NbTaCN (space group Pmm2, No. 25), uniaxial [010] strain of -2%; PET-OMat-S (machine-learned potential); ΔE vs. the undeformed cell 10.23 meV per atom; uniaxial stress (+ tensile, − compressive) -14.71 GPa